When the recoil ejection of Zn from the surface of bare wz-ZnO(10-10) (1.34 nm² slab at 0 K, Zn launched at 14.72 eV along the outward normal from 0.84 Å below the top atom, 4 bonds to substrate O, single run) is calculated with r2SCAN molecular dynamics, the outward z-displacement of Zn at time 8.18 fs is 0.53 Å, the outward z-displacement of Zn at time 16.66 fs is 1.07 Å, the outward z-displacement of Zn at time 23.97 fs is 1.52 Å, the outward z-displacement of Zn at time 33.31 fs is 2.06 Å, the outward z-displacement of Zn at time 41.88 fs is 2.50 Å and the outward z-displacement of Zn at time 53.62 fs is 3.03 Å.